Compound & Symmetry & Case & Functional & EA [eV] & experiment \\
\hline
TiO₂(001) surface & Pnma & film thickness 9.0 Å & HSEsol & 3.63 & TiO2 (rutile, P42/mnm): electron affinity 3.9 eV (approximate) \\